HISS run on YRh2GaSi (space group P4/nmm, #129), neutral yttrium-site vacancy (V_Y), 30-atom supercell finished: electronic density of states near the Fermi level (within about 0.4 eV) = 0.357 states/eV per atom
PBEsol run on Rh3Cu7 (space group C2/m) finished: lowest q = 0 optical phonon frequency ν_opt (minus sign if imaginary) = 81.64 cm^-1
r2SCAN+D3(BJ) run on BaGaBO3F2 (space group P6_3/m, #176), cadmium-on-gallium substitution (Cd_Ga), 1 in every 6 substituted finished: calculated maximum bandgap in the neighbourhood of the Fermi energy = 5.222 eV, calculated HOMO-LUMO gap = 0.000 eV
HISS run on In3BiTe4 (space group I4/mmm, #139), (1 0 0) face, 15.6 Å thick layer finished: calculated band-gap energy = 0.00 eV
HSE12 run on SrMo8C9 (space group R3m, #160), dopants close together (remark: doubtful: it includes the strain energy of another functional's geometry) finished: energy of the pair relative to the two isolated defects = -4.309 eV
r2SCAN+SOC run on Hf5Ge3 (space group P6_3/mcm, #193), gold-on-hafnium substitution (Au_Hf) (15-fold site), 1 in every 20 substituted finished: electronic density of states near the Fermi level (within about 0.4 eV) = 0.470 states/eV per atom
PBEsol run on Pd9Au2Zn (space group P4/mmm, #123), silver-on-palladium substitution (Ag_Pd) (site 2 of 4), 1 in every 36 substituted finished: electronic density of states near the Fermi level (within about 0.4 eV) = 1.023 states/eV per atom
HSE06 run on VMo2 (space group C2/m, #12), (0 0 1) face, 13.1 Å thick layer finished: electron work function = 4.58 eV
PBEsol run on SnGe4Si (space group Cm) finished: G_VRH = 42.39 GPa, VRH Young's modulus = 104.1 GPa, Poisson's ratio (Hill) = 0.228, hardness (Vickers, empirical estimate) = 6.401 GPa, isotropic aggregate VP = 4.890 km/s, shear sound speed (polycrystalline) = 2.904 km/s
PBEsol run on orthorhombic BaSi2 (space group Pnma), Re substituting for Si (site 2 of 3), 1 in 16 (remark: doubtful: the moment doesn't fit the electron count, so bands are partly filled on this k-mesh) finished: total spin moment ms of the cell = 0.607 Bohr magnetons, largest single-site spin moment (m_max) = 0.327 Bohr magnetons
LDA run on LiLuSTe (space group P3m1, #156), (11-20) face, 6.1 Å thick layer finished: EA = 3.57 eV
r2SCAN run on LaYRu2Pb2Si2 (space group P-1, #2) finished: average distance between Y and its 14 nearest neighbours = 3.317 Å